Task: estimate the optB88-vdW result for a Bi-for-Ge substitution (Bi$_{\mathrm{Ge}}$) (site 2 of 2) in ordered Ge$_{0.2}$Si$_{0.8}$ (Cm) (1 in 6) (remark: doubtful: it includes the strain energy of another functional's geometry).
Answer: substitutional energy 1.66 eV

Task: estimate the PET-OMAD-S (machine-learned potential) result for a Ga-for-Si substitution (Ga$_{\mathrm{Si}}$) (site 3 of 6) in TaMoPt$_4$Si$_6$ (Pm) (1 in 12).
Answer: substitutional energy 0.30 eV

Task: estimate the PBE result for Cd substituting for Sc in LuScSi2O7 (C2) (1 in 4).
Answer: substitutional energy 8.04 eV

Q: What does PBEsol give for a S-for-N substitution (S$_{\mathrm{N}}$) (site 1 of 2) in Hf$_5$C$_2$N$_3$ (C2/m) (1 in 9) (remark: doubtful: it includes the strain energy of another functional's geometry)?
A: The substitutional energy is 2.60 eV.